Computed values

r2SCAN+rVV10 gives C on the Te site (C_Te) in α-germanium telluride (R3m) a d_min(C–Ge), q = -2 of 2.07 angstrom and a Δr(C) from the lattice site, q = -2 of 0.59 angstrom.
r2SCAN+rVV10 predicts that C on the Se site (C_Se) in orthorhombic germanium selenide has a d_min(C–Ge), q = 0 of 1.83 angstrom, a Δr(C) from the lattice site, q = 0 of 0.63 angstrom, a d_min(C–Ge), q = -2 of 2.00 angstrom and a Δr(C) from the lattice site, q = -2 of 0.36 angstrom.
r2SCAN+rVV10 predicts that C on the Se site (C_Se) in ordered GeSe0.75S0.25 (P-1) (ordered alloy, Wyckoff position 2i, coordinated by 3 Ge at an average distance of 2.57 Å) has a d_min(C–Ge), q = 0 of 1.83 angstrom, a Δr(C) from the lattice site, q = 0 of 0.50 angstrom, a d_min(C–Ge), q = -1 of 2.03 angstrom, a Δr(C) from the lattice site, q = -1 of 0.28 angstrom, a d_min(C–Ge), q = -2 of 2.03 angstrom and a Δr(C) from the lattice site, q = -2 of 0.30 angstrom.